## GeMnZr(010) surface [Pnma], 7.4 Å film
vdW-DF-C09 results
magnetic moment per atom: 0.69 Bohr magnetons per atom

## Cs2SSr2Te2 [C2/m]
DD-r²SCANH results
computed band gap Eg: 4.13 eV

## BC4N4Rb [I41/a], neutral carbon on the boron site (CB), 40-atom cell, from the pure elements
PET-OMat-S (machine-learned potential) results
formation energy E_f: 3.19 eV

## CoCu2Ni [P3m1], neutral copper vacancy (VCu) (next to 3 Co and 9 Cu), 36-atom cell
r²SCAN+rVV10 results
electronic DOS in a window of about ±0.4 eV centered on the Fermi energy: 0.709 states/eV per atom
spin polarization around the Fermi energy: -58.94 %
total spin magnetic moment of the cell: 23.04 Bohr magnetons
highest spin magnetic moment among all atomic sites: 2.004 Bohr magnetons

## MgCd4Zn2Te7 [Imm2], neutral Mg-on-Zn antisite (site 1 of 2), 28-atom cell, from the pure elements
DFT-PBEsol results
formation energy E_f: -0.87 eV

## Al2As3B3Sb2 [Imm2]
DFT (r2SCAN) results
computed band gap Eg: 0.00 eV

## AuCaLaPd, (110) slab, about 10 Å thick, with Ag for the outermost Au
DFT-PBEsol results
electronic DOS in a window of about ±0.2 eV centered on the Fermi energy: 0.827 states/eV per atom

## As2S4Sr [P1]
AM05 results
E_form: -0.63 eV per atom

## C2SeY2 [P-1]
OFR2 results
electronic DOS in a window of about ±0.4 eV centered on the Fermi energy: 0.299 states/eV per atom

## CHfNZr [I-4m2]
DFT (r2SCAN) results
computed band gap Eg: 0.00 eV

## Ca3Ge4Zn2(010) surface [C2/m], 4.2 Å film
PET-OMAD-S (machine-learned potential) results
surface formation energy: 0.88 J m-2

## TaSn2S4Se2 [C2/m], sheet, 1 layer
HSE06+D3(BJ) results
computed band gap Eg: 0.00 eV